Simulation summary

compound, space group, theory, optical absorption per unit volume of a small spherical particle in water between 400 and 700 nm [μm²/μm³], optical absorption per unit volume of a small spherical particle in water between 700 and 1350 nm [μm²/μm³]
Sr2LaAu6, P6/mmm, r2SCAN, 26, 11
TiAuZn4, P6/mmm, r2SCAN, 14, 5.6
Sn2AgCa8, C2/m, r2SCAN, 26, 7.7
Tl2Sr4N, I41/amd, r2SCAN, 22, 5.4
Zn2Cu15Ba2, R-3m, r2SCAN, 22, 2.9
Ag3SiSe4, I-42m, r²SCAN+rVV10, 4.7, 16
Ru2MnV5, I4/mmm, r2SCAN, 7.6, 3.1
GaCe3, Pm-3m, r2SCAN, 14, 3.1
Zn10ZrY, Pmmm, r2SCAN, 11, 5.5
GaYSi, P63/mmc, r2SCAN, 16, 4.3
Sr2MgAu4Ga3, P-4m2, r2SCAN, 25, 5.0
Co3ScGe2, P6/mmm, r2SCAN, 17, 4.4
Au4Pt, I4/m, r2SCAN, 21, 5.8
Sn3InSr2, Cm, r2SCAN, 13, 5.3
PtZr6C4, Cmcm, r2SCAN, 16, 6.4
Zn8Mg3Y, R3m, r2SCAN, 9.2, 2.8
Al4Pd4Ca3, I-43m, r2SCAN, 27, 6.0
ThPt2Si2, P4/nmm, r2SCAN, 14, 7.0
Rh5Zr4Y, P4/mmm, r2SCAN, 17, 6.8
BiSc6Se5, C2/m, r2SCAN, 19, 17
InRh5Zr2B2, P4/mbm, r2SCAN, 13, 4.5
IrNiLa2Ge4, Amm2, r2SCAN, 17, 7.2
CoRuAl2, P4/mmm, r2SCAN, 18, 8.4
HfAs2, P4/nmm, r2SCAN, 11, 5.4